Simulation summary

Al5Fe2Ge3 in P3m1, no. 156 by r²SCAN → energy above the convex hull of competing phases 49 meV atom⁻¹, density of states at the Fermi level 0.26 per eV per atom
Bi6Cd2Mg4Ba3 in C2/m, no. 12 by r²SCAN → E_form -0.7 eV atom⁻¹
Ni3P4 in Pmn21, no. 31, no spin by r2SCAN+rVV10 → density ρ 5.51 g/cc, E_coh 4.53 eV atom⁻¹, density of states at the Fermi level 0.446 per eV per atom
TaGe9 in P-31m, no. 162 by r²SCAN → E_form 0.3 eV atom⁻¹
Be3Al2C3 in P3m1, (01-11) surface by r²SCAN (remark: may be polar) → surface formation energy 2.0 J m-2
CrMnZnTe3 in I4mm, no. 107 by r2SCAN+rVV10 → magnetization M 0.0 μB per atom
LiNi3O6 in C2/m by r2SCAN+U+rVV10 → volume per atom 10 Å3/atom
CaSeO4 in Pbcn by HSE06 → theoretical smallest valence-to-conduction band separation at the same k-point 4.26 eV, theoretical band-gap energy (incl. SOC) 4.25 eV
Mg2VO3 in Ibam, (001) surface by r2SCAN+U → surface formation energy 1.2 J m-2
MnCoSrN2 in R3, no. 146 by r²SCAN → density ρ 5.40 g/cc, energy above the convex hull of competing phases 57 meV atom⁻¹, E_coh 4.48 eV atom⁻¹, density of states at the Fermi level 0.39 per eV per atom
Zn2(CO3)S in P21/c by r2SCAN+rVV10 → E_form -1.4 eV atom⁻¹
MgB4O6F2 in P41212 by HSE06 → theoretical band-gap energy 8.4 eV
Ga2ZnS4 in P-42m, no. 111 by r²SCAN → K0 58 GPa
Co2Rb6O7(10-2) surface in P21/c, no. 14 by r²SCAN → E_vac − E_VBM 3.0 eV
ZrPd2CoO6 in Cm, no. 8 by r2SCAN+U → theoretical band-gap energy 0.3 eV
Fe3MnBi4O12 in Cc, no. 9 by r²SCAN → E(lowest non-altermagnetic order) − E(lowest altermagnetic order) 21.0 meV per magnetic atom, avg. altermagnetic splitting ΔE_avg 0.035 eV, max. AM spin splitting 0.16 eV